Computed values

compound & symmetry & system & theory & result \\
\hline
Mg$_{2}$SrSb$_{2}$ & P$\bar{3}$m1 & - & HSE06 & complexity factor of the holes in HSE06 1.4; hole mass in HSE06, in the lightest direction 0.42 mₑ; hole mass in HSE06, in the heaviest direction 0.44 mₑ; least vertical distance from the holes' band to the next, near its edge, in HSE06 0.01 eV; assured complexity factor of the holes in HSE06 1.4; assured density-of-states mass of the holes in HSE06 0.55 mₑ \\
Sn$_{2}$CaO$_{3}$ & Pnma & - & DD-r2SCANH with spin-orbit coupling & excess of the least direct gap over the band gap by DD-r2SCANH 0.32 eV \\
MgAg$_{2}$SiTe$_{4}$ & I$\bar{4}$2m & Na incorporated on the Mg sublattice & the study of a defect (r2SCAN+rVV10, against HSE06's band edges) & defect's formation energy in mid-gap, under the growth that favours it 0.16 eV \\
AlNb$_{2}$C MAX phase & - & - & r²SCAN & elongation of the equilibrium shape 1.18; flatness of the equilibrium shape 1; share of the equilibrium shape on its main form of face 45 %; mean surface energy of the equilibrium shape 2.39 J/m²; formation energy of a 5 nm particle -0.319 eV per atom; sphericity of the equilibrium shape 0.94 \\